DFT (r2SCAN) gives ScCu in Pnma a minimum anti-site pair energy of 1.41 eV.